formula; space group; case; functional; work function [eV]
Pm3CO2; C2/c; (100) surface; r2SCAN; 3.11
cubic AuSb; Fm-3m; (311)-oriented surface; r²SCAN+rVV10; 4.66
orthorhombic ZrNbSi; Pnma; (112)-oriented surface; r2SCAN; 3.94
cubic ordered Ta0.5Nb0.5; Pm-3m; (211)-oriented surface; r2SCAN; 3.79